DFT results

Compound & Space group & Theory & Compression modulus [GPa] \\
\hline
Zr-Ta-Tc compound ZrTaTc₂ & Fm3̄m & DFT-r2SCAN & 224 \\